{"compound": "N vacancy near the interface of Si₃N₄ on the polar faces of GaN", "system": "3.4 Å into amorphous Si₃N₄ from interface 1 (Ga face, (0001), of GaN), site bonded to 3 Si", "method": "HISS", "remark": "one site in one model; shallow levels aren't counted", "stable charge state q at EF = EV (GaN) [e]": 1, "most stable defect charge when the Fermi energy is at the bottom of the GaN conduction band [e]": -1}
{"compound": "an N vacancy near the interface of Al2O3 on GaN(0001)", "system": "4.1 Å into the GaN from interface 1, the Ga face, (0001), of GaN against Al2O3, at a site bonded to 4 Ga", "method": "r²SCAN", "remark": "one site in one model; shallow levels aren't counted", "stable charge state q at EF = EV (GaN) [e]": 1, "most stable defect charge when the Fermi energy is at the bottom of the GaN conduction band [e]": 0.00}
{"compound": "interstitial H near the interface of SiO2 on GaN(1-100)", "system": "5.7 Å into the GaN from interface 1, bonded to 1 Ga + 1 N at charge +1, bonded to 3 Ga at charge -1", "method": "r²SCAN", "remark": "one site in one model; shallow levels aren't counted", "stable charge state q at EF = EV (GaN) [e]": 1, "most stable defect charge when the Fermi energy is at the bottom of the GaN conduction band [e]": -1}
{"compound": "interstitial H near the interface of pseudomorphic Al0.25Ga0.75N on GaN(0001)", "system": "2.7 Å into the GaN from interface 1, the Ga face, (0001), of GaN against Al0.25Ga0.75N, bonded to 1 Ga + 1 N at charge +1, bonded to 3 Ga at charge -1", "method": "r²SCAN", "remark": "one site in one model; shallow levels aren't counted", "stable charge state q at EF = EV (GaN) [e]": 1, "most stable defect charge when the Fermi energy is at the bottom of the GaN conduction band [e]": -1}
{"compound": "an N dangling bond (backed by three Ga) near the interface of Al2SiO5 on GaN(0001)", "system": "1.2 Å into the GaN from interface 2, the N face, (000-1), of GaN against Al2SiO5", "method": "TASK", "remark": "one site in one model; shallow levels aren't counted", "stable charge state q at EF = EV (GaN) [e]": 0.00, "most stable defect charge when the Fermi energy is at the bottom of the GaN conduction band [e]": -1}